First-principles data

Calculations on YScNb3C4 (yttrium scandium niobium carbide) (space group No. 8) (-2.4% (001) biaxial strain) with HSE06 yield a volume of 13 Å³ per atom.

With PET-MAD-S 1.6 (machine-learned potential), we obtain for intermetallic La2AuCu (space group No. 26) (remark: doubtful: it relaxed to a cell whose proportions differ from the given one's by over 8%) a bulk modulus of 58 GPa.

With vdW-DF-cx, we obtain for GaSb2Se (space group R3m) (+3.6% shear strain between [0001] and [11-20]) a density of states within about 0.2 eV of the Fermi level of 0.413 states/eV per atom, a mean Fermi velocity of 6.539 10⁵ m/s, an energy relative to the unstrained cell of 0.293 meV/atom and a shear stress of 0.252 GPa.

Calculations on Zr3TiC2In2 (space group No. 156) with HISS+SOC yield a density of states within about 0.2 eV of the Fermi level of 0.211 states/eV per atom.